When B2 ScAl(100) in Pm-3m is calculated with r2SCAN, the specific surface energy is 1.61 J m⁻².
We ran HSE06 on Ba3Ta2O8 in R-3m and found that its E (HSE06) is 66 GPa, its shear modulus of elasticity is 24 GPa, its bulk modulus (K) is 71.1 GPa and its minimum shear modulus is 17.0 GPa.
When Hf2TiC3 in P-3m1 is calculated with r2SCAN, the bulk modulus K is 247 GPa.
We ran r2SCAN on Co3Si in P63/mmc and found that its enthalpy of formation is -0.14 eV atom⁻¹.
We ran r2SCAN on Ti4PdZn(103) in P4/mmm and found that its specific surface energy is 1.98 J m⁻².
We ran r2SCAN on chalcopyrite CuGaTe2 and found that its magnetic moment per atom is 0.00 μB per atom.
We ran r2SCAN on FeCoP in Pnma and found that its density is 7.50 g/cm^3, its energy relative to competing phases is -30 meV atom⁻¹, its cohesive energy (E_coh) is 4.69 eV atom⁻¹ and its DOS at the Fermi level is 0.25 per eV per atom.
We ran r2SCAN on Ca2In(102) in Pnma (remark: perhaps lowered by a distortion) and found that its specific surface energy is 0.69 J m⁻².
We ran r2SCAN on Cd2Sn2As3N(110) in C2 and found that its specific surface energy is 0.60 J m⁻².
When Hg2Cd2ZnTe5 in I-4m2 is calculated with derived from DFT (r2SCAN), the r²SCAN bandgap before the G₀W₀ correction is 0.49 eV.
When aragonite-type LaBO3 is calculated with derived from the RPA on formation and cohesion (on r2SCAN's orbitals), the ΔE_f per O atom (RPA) is -5.55 eV.
When Ba3FeSbO7 in I4mm (transition: Néel) is calculated with HSE06 fit to orders, Monte Carlo, the Néel point from a fit to magnetic orders with the HSE06 hybrid functional is 227 K.